First-principles data

1. CHClI⁻ + H dissociation channel of gas-phase CH2ClI⁻ (a loose complex of fragments): ωB97M-V//ωB97X-D3(BJ) (remark: not checked against measurements) dissociation energy (T = 0 K) 3.59 eV
2. gas-phase dissociation HfCl2(NEt2)⁺ (rearranged) → HfCl2⁺ + NEt2: ωB97M-V//ωB97X-D3(BJ) (remark: not checked against measurements) dissociation energy (T = 0 K) 5.29 eV
3. gas-phase dissociation Nb(SH)3⁻ (rearranged) → Nb(SH)2 + SH⁻: ωB97M-V//ωB97X-D3(BJ) (remark: not checked against measurements) dissociation energy (T = 0 K) 4.36 eV
4. gas-phase dissociation NbEtF4⁺ → NbEtF3 + F⁺: ωB97M-V//ωB97X-D3(BJ) (remark: not checked against measurements) dissociation energy (T = 0 K) 13.41 eV
5. gas-phase dissociation Te(SiMe3)F⁺ → Te(SiMe3) + F⁺: ωB97M-V//ωB97X-D3(BJ) (remark: not checked against measurements) dissociation energy (T = 0 K) 12.87 eV
6. anion dissociation (TiHCl⁻ → TiH + Cl⁻, gas phase): ωB97M-V//ωB97X-D3(BJ) (remark: not checked against measurements; a ground state's spin is unsure) dissociation energy (T = 0 K) 2.23 eV
7. gas-phase dissociation WO(NMe2)⁺ → WO + NMe2⁺: ωB97M-V//ωB97X-D3(BJ) (remark: not checked against measurements; a ground state's spin is unsure; spin-contaminated; the ion is taken intact, though it has a lower isomer) dissociation energy (T = 0 K) 5.05 eV
8. anion dissociation (PH2I⁻ → PHI + H⁻, gas phase): ωB97M-V//ωB97X-D3(BJ) (remark: not checked against measurements) dissociation energy (T = 0 K) 3.70 eV
9. gas-phase dissociation Hf(NH2)(NMe2)⁺ → Hf(NMe2)⁺ + NH2: ωB97M-V//ωB97X-D3(BJ) (remark: not checked against measurements) dissociation energy (T = 0 K) 4.19 eV
10. gas-phase dissociation InEt(hmds)⁻ → InEt + hmds⁻, hmds: bis(trimethylsilyl)amido: ωB97M-V//ωB97X-D3(BJ) (remark: not checked against measurements) dissociation energy (T = 0 K) 1.42 eV
11. gas-phase dissociation LaH(vinyl)2⁻ → La(vinyl)2 + H⁻: ωB97M-V//ωB97X-D3(BJ) (remark: not checked against measurements) dissociation energy (T = 0 K) 2.74 eV
12. the gas-phase dissociation SiClBr2I⁻ → SiClBrI + Br⁻: ωB97M-V//ωB97X-D3(BJ) (remark: not checked against measurements) dissociation energy (T = 0 K) 1.89 eV
13. the gas-phase dissociation GaMe(NH2)2⁻ → GaMe(NH2) + NH2⁻: ωB97M-V//ωB97X-D3(BJ) (remark: not checked against measurements; the ion is at best metastable) dissociation energy (T = 0 K) 2.83 eV
14. the gas-phase dissociation VI2⁻ → VI + I⁻: ωB97M-V//ωB97X-D3(BJ) (remark: not checked against measurements) dissociation energy (T = 0 K) 2.35 eV
15. gas-phase dissociation GaMe2(OMe)⁻ → GaMe(OMe)⁻ + CH3: ωB97M-V//ωB97X-D3(BJ) (remark: not checked against measurements; the ion is at best metastable) dissociation energy (T = 0 K) 1.69 eV
16. the gas-phase dissociation Si(NH2)(NMe2)2⁺ → Si(NMe2)2⁺ + NH2: ωB97M-V//ωB97X-D3(BJ) (remark: not checked against measurements) dissociation energy (T = 0 K) 5.06 eV